First-principles data

| crystal | space group | functional | remark | result |
|---|---|---|---|---|
| EuV(PO4)2 | No. 12 | r2SCAN+U | - | calculated energy band gap 0.00 eV |
| V3W2Cr4 | No. 164 | r2SCAN | - | bare Drude plasma energy 5.86 eV; smallest eigenvalue of the unscreened plasma frequency tensor 5.37 eV; lowest bulk plasmon energy 11.04 eV; solar absorptance αs (opaque) 36 %; visible light transmittance of a 10 nm film 14 %; width of the photon-energy range with hyperbolic dispersion 0.00 eV |
| RbBrCl | No. 139 | r2SCAN+rVV10 | - | mh (∥ ab) 5.6 mₑ; mh* (∥ c) 1.1 mₑ |
| RbNa2TiF6 | No. 58 | r2SCAN+U | - | Rb 4p orbital occupancy per atom 6.0; Rb 4p-band center vs. VBM (occupied states) -11.35 eV; Ti 3d orbital occupancy per atom 2.0; Ti 3d-band center vs. VBM (occupied states) -3.68 eV; F 2p orbital occupancy per atom 5.7; F 2p-band center vs. VBM (occupied states) -5.62 eV |
| MgIr3B4 | Cmcm | r2SCAN | - | Vzz(Mg) 1.29 ×10²¹ V/m²; EFG asymmetry parameter η at the Mg site 0.04; unsigned quadrupole coupling constant (QCC) of Mg 6.21 MHz; highest nuclear quadrupole resonance frequency of magnesium 1.86 MHz |
| Y4Mo4O11 | No. 55 | r2SCAN+U shifted to the HSE06 gap | - | long-wavelength limit of the optical refractive index n∞ 2.70; electronic contribution to the dielectric constant 7.27; refractive index at 589 nm 2.83; long-wavelength birefringence 0.087; birefringence Δn at 589 nm 0.246; direct absorption edge (α = 1 μm⁻¹) 1.03 eV |
| BaO2 | P21/c | r2SCAN shifted to the HSE06 gap | - | direct absorption edge (α = 1 μm⁻¹) 4.57 eV; calculated excess of the optical onset over the energy gap 0.16 eV; direct absorption edge (α = 10 μm⁻¹) 5.14 eV; optical absorption coefficient for vertical transitions at a wavelength of 589 nm 0.00 per μm; ideal PCE at 0.5 μm absorber thickness (direct transitions only) 0.0 % |
| Li2AcRhH8 | P-3m1 | r2SCAN | - | atomic volume 9.9 Å^3/atom |
| C6H24Cl6N3Sb | No. 2 | r2SCAN+rVV10 shifted to the HSE06 gap | - | n at 589 nm along the indicatrix axis 30° from the crystallographic c axis 1.72; refractive index n at 51° from [010] (λ = 589 nm) 1.74; refractive index for 589 nm light polarised at an angle of 26° to the a-axis 1.78 |
| Y2NiIrB2N2 | P-4m2 | r2SCAN | - | imaginary part of the dielectric constant due to interband transitions at 0.5 eV 10; imaginary part of the dielectric constant due to interband transitions at 0.75 eV 5.0; imaginary part of the dielectric constant due to interband transitions at 1 eV 25; imaginary part of the dielectric constant due to interband transitions at 1.25 eV 16; imaginary part of the dielectric constant due to interband transitions at 1.5 eV 11; imaginary part of the dielectric constant due to interband transitions at 2 eV 8.3 |
| FeCu5 | No. 12 | r2SCAN | - | E_form 0.09 eV atom⁻¹ |
| Ba2CaAsO6 | Fm-3m | r2SCAN | metallic, and in good metals electrons carry most of the heat | K/μ 1.92; longitudinal sound velocity 5.98 km s⁻¹; vt 3.32 km s⁻¹; average elastic wave velocity vm 3.70 km s⁻¹; TD 456 K; glass limit of κ_lat 1.2 W/m-K |
| TlSe-type thallium indium disulfide | No. 140 | r2SCAN+rVV10 shifted to the HSE06 gap | - | calculated excess of the optical onset over the energy gap 1.38 eV; direct absorption edge (α = 10 μm⁻¹) 3.18 eV; optical absorption coefficient for vertical transitions at a wavelength of 589 nm 0.090 per μm; ideal PCE at 0.5 μm absorber thickness (direct transitions only) 5.6 % |
| RbPa2Br11 | I4/mcm | r2SCAN+rVV10 | - | E_form -1.60 eV atom⁻¹ |
| diniobium nitride | No. 58 | r2SCAN | - | imaginary part of the dielectric constant due to interband transitions at 3 eV 16; imaginary part of the dielectric constant due to interband transitions at 5 eV 12 |
| CsK2Ag2Cl7 | I4/mmm | HSE06 | - | calculated energy band gap 0.00 eV |
| Co4GaGe3 | No. 146 | r2SCAN | - | shortest Co–Ge distance 2.35 angstrom; shortest Co–Ga distance 2.41 angstrom |
| NbRuIr2 | No. 123 | r2SCAN | - | rigidity modulus 186 GPa; E 467 GPa; Poisson's ratio (μ) 0.26; crystal density 16.3 g cm⁻³; bulk modulus 323 GPa; universal anisotropy 0.68 |
| Ag2GaS3 | No. 9 | r2SCAN | - | DOS at the Fermi level 0.62 per eV per atom |
| MgCrPd14 | P4/mmm | r2SCAN | - | average net Bader charge per Mg atom 1.62 e; average net Bader charge per Cr atom 1.05 e; average net Bader charge per Pd atom -0.19 e |
| Ca3In2Br8 | No. 12 | r2SCAN+rVV10 | - | avg. Bader vol. (Ca) 13.7 Å^3; avg. Bader vol. (In) 32.8 Å^3; avg. Bader vol. (Br) 41.8 Å^3 |
| Mg4AgIn2 | Cmmm | r2SCAN | - | CIE L* 89; CIE 1976 a* coordinate 0.00; b* (CIELAB color) -2; chroma C* 2 |
| Ir2InGa2 | No. 127 | r2SCAN | - | plasma energy 5.06 eV; rms Fermi velocity ⟨v_F²⟩^(1/2) 7.80 ×10⁵ m/s; product of resistivity and mean free path 15.9 ×10⁻¹⁶ Ω m²; smallest principal plasma frequency 3.96 eV; maximum plasma energy ħω_p 5.53 eV; ρ0λ along the best axis 13.7 ×10⁻¹⁶ Ω m² |
| LaInS3 | P21/m | r2SCAN+rVV10 | - | electron DOS effective mass 1.8 mₑ; effective conduction band density of states (300 K) 6.2e+19 per cm³; ΔE to next CB 0.40 eV; mh* 1.0 mₑ; effective hole mass for density of states calculations 4.0 mₑ; 300 K effective density of valence-band states NV 2e+20 per cm³ |
| Mo4Mn | No. 87 | r2SCAN | - | unsigned quadrupole coupling constant (QCC) of Mn 0.836 MHz; highest nuclear quadrupole resonance frequency of manganese 0.251 MHz |
| Ba2TaN3 | No. 15 | HSE06 | - | calculated energy band gap 2.99 eV |
| Sc3Cu4Si4 | No. 71 | r2SCAN | - | ρ × λ (worst axis) 49.5 ×10⁻¹⁶ Ω m² |
| RbInBr6 | No. 1 | r2SCAN+rVV10 | - | atomic volume 35.5 Å^3/atom |
| TiNbRu2 | No. 123 | r2SCAN | - | Vzz(Ti) -0.83 ×10²¹ V/m²; EFG asymmetry parameter η at the Ti site 0.00; unsigned quadrupole coupling constant (QCC) of Ti 4.96 MHz; highest nuclear quadrupole resonance frequency of titanium 1.06 MHz; Vzz(Nb) 1.47 ×10²¹ V/m²; EFG asymmetry parameter η at the Nb site 0.00 |
| UI2F | No. 160 | r2SCAN+rVV10 | - | electron effective mass 0.96 mₑ |
| Pb4Sn2Sb2O13 | No. 44 | r2SCAN shifted to the HSE06 gap | - | long-wavelength limit of the optical refractive index n∞ 2.19; electronic contribution to the dielectric constant 4.81; refractive index at 589 nm 2.28; long-wavelength birefringence 0.009; birefringence Δn at 589 nm 0.010; direct absorption edge (α = 1 μm⁻¹) 3.02 eV |
| SrY6Te8 | Fm-3m | r2SCAN+rVV10 | - | Y 4d orbital occupancy per atom 2.1; Te 5s orbital occupancy per atom 1.7; centroid of the occupied Te 5s PDOS (EF = 0) -12.38 eV; Te 5p orbital occupancy per atom 4.6; centroid of the occupied Te 5p PDOS (EF = 0) -4.03 eV |